Calculated properties

InGaSeTe (space group #164) by MACE-MPA-0+D3(BJ) (machine-learned potential) => Hill shear modulus 12.17 GPa, Hill Young's modulus EH 30.92 GPa, elastic stiffness coefficient c11 52.53 GPa, elastic stiffness coefficient c12 16.91 GPa, elastic stiffness coefficient c13 10.44 GPa, elastic stiffness coefficient c33 30.29 GPa
ScAlN2 (space group P4/mmm) by MACE-MPA-0 (machine-learned potential) => Hill shear modulus 152.6 GPa, Hill Young's modulus EH 373.1 GPa, elastic stiffness coefficient c11 460.8 GPa, elastic stiffness coefficient c12 77.42 GPa, elastic stiffness coefficient c13 146.4 GPa, elastic stiffness coefficient c33 359.9 GPa
MgCd2ZnTe4 (magnesium cadmium zinc telluride) (space group #8) by PET-OMat-S (machine-learned potential) => Hill shear modulus 14.21 GPa, Hill Young's modulus EH 37.68 GPa, isotropic Poisson ratio (VRH) 0.326, longitudinal wave speed cL in a polycrystal 3.309 km/s, polycrystalline shear wave velocity 1.683 km/s, Debye temperature derived from elastic moduli 173.1 K
Fe-Pt-Ni compound Fe2Pt3Ni3 (space group #47) by MACE-MPA-0 (machine-learned potential) => Hill shear modulus 91.40 GPa, Hill Young's modulus EH 239.9 GPa
ZrZnSi (zirconium zinc silicide) (space group #189) by MACE-MPA-0 (machine-learned potential) => Hill shear modulus 58.20 GPa, Hill Young's modulus EH 149.6 GPa, elastic stiffness coefficient c11 167.6 GPa, elastic stiffness coefficient c12 87.11 GPa, elastic stiffness coefficient c13 82.89 GPa, elastic stiffness coefficient c33 205.8 GPa
cubic perovskite lead(II) zirconate by DFT-r2SCAN => Hill shear modulus 85.66 GPa, Hill Young's modulus EH 220.2 GPa, elastic stiffness coefficient c11 326.5 GPa, elastic stiffness coefficient c12 93.53 GPa, elastic stiffness coefficient c44 69.60 GPa [experiment: C11 = 180 GPa (cubic perovskite, single crystal, paraelectric phase, just above Tc, slightly clamped, Brillouin light scattering), C44 = 71.3 GPa (cubic perovskite, single crystal, paraelectric phase, about 151 K above the antiferroelectric transition, Brillouin light scattering)]
Pt6BiSb (platinum bismuth antimonide) (space group #107) by PET-OMAD-S (machine-learned potential) => Hill shear modulus 42.62 GPa, Hill Young's modulus EH 117.9 GPa, elastic stiffness coefficient c11 231.7 GPa, elastic stiffness coefficient c12 177.5 GPa, elastic stiffness coefficient c13 131.6 GPa, elastic stiffness coefficient c33 192.3 GPa
Cd3SSeTe (space group #156) by Stillinger-Weber (force field) => Hill shear modulus 27.52 GPa, Hill Young's modulus EH 69.77 GPa, elastic stiffness coefficient c11 86.00 GPa, elastic stiffness coefficient c12 31.09 GPa, elastic stiffness coefficient c13 30.03 GPa, elastic stiffness coefficient c33 96.76 GPa